| compound | functional | remark | mean Fermi velocity [10⁵ m/s] |
|---|---|---|---|
| NiAs-type MoN | DFT-PBEsol | doubtful | 3.675 |